DFT results

Task: estimate the DFT (LDA) result for TiV3Co2Pd2Si4 (Pm).
Answer: density of states within about 0.4 eV of the Fermi level 0.711 states/eV per atom

Q: What does DFT (LDA) give for the (100) surface of TiPdSi2 (Pmn21) (5.9 Å film) (remark: doubtful: it includes the strain energy of another functional's geometry)?
A: The surface energy is 1.5 J/m².

Q: What does DFT-PBE give for a neutral As-on-Sb antisite defect in CuPt-type Ga2AsSb (28-site supercell, all Δμ = 0 relative to the elemental phases)?
A: The formation energy is -0.4 eV.

Task: estimate the DFT-r2SCAN result for CoRu(11-20) surface (R-3m) (film 9.0 angstroms in thickness) (remark: doubtful: it includes the strain energy of another functional's geometry).
Answer: surface energy 2.5 J/m²

Q: What does SevenNet-l3i5 (machine-learned potential) give for In substituting for Ga (next to 4 As) in Ga3As2Sb (I-4m2) (1 in 15)?
A: The substitution energy is 0.1 eV.

Q: What does DFT-PBE give for InAlO3 (R32)?
A: The bulk modulus is 187 GPa.

Task: estimate the DFT-r2SCAN result for Zr5CN4(100) surface (C2/m) (film 18.7 angstroms in thickness) (remark: doubtful: it includes the strain energy of another functional's geometry).
Answer: surface energy 2.7 J/m²

Task: estimate the PET-MAD-S 1.6 (machine-learned potential) result for rhombohedral Sb(11-20) surface (film 6.6 angstroms in thickness).
Answer: surface energy 0.6 J/m²